Calculations on ZnSe (R-3m) with r²SCAN+D3(BJ) yield a hole effective mass (harmonic mean over directions) of 0.627 mₑ. As measured, ZnSe (F-43m) has a hole mass of 0.6 m_e (density-of-states).

With DFT-PBEsol, we obtain for tetragonal scheelite LuNbO4 (+2.4% (001) biaxial strain) (remark: doubtful) a hole effective mass (harmonic mean over directions) of 2.025 mₑ.

Calculations on LiH4PCO3 (P21/c) (+2.4% uniaxial strain along [010]) with r²SCAN+D3(BJ)-ATM (remark: doubtful) yield a hole effective mass (harmonic mean over directions) of 4.034 mₑ.

Calculations on Pb2P2O7 (C2/m) with DFT-PBEsol yield a hole effective mass (harmonic mean over directions) of 0.780 mₑ and a median optical transition energy of 7.827 eV.